r²SCAN+U run on YCrTiO6 (Cc) finished: mean Bader charge on yttrium atoms = 2.34 e, mean Bader charge on chromium atoms = 2.21 e, mean Bader charge on titanium atoms = 2.36 e, mean Bader charge on oxygen atoms = -1.15 e